Crystal	Space group	Case	Functional	Result
(0001) rhombohedral Mg8ScPt6 surface	R-3	10.8 Å film	r2SCAN meta-GGA	density of states within about 0.2 eV of the Fermi level 0.438 states/eV per atom
SrSb2	P21/m	(110) surface, 9.5 Å film	HSE06 hybrid DFT	work function 4.27 eV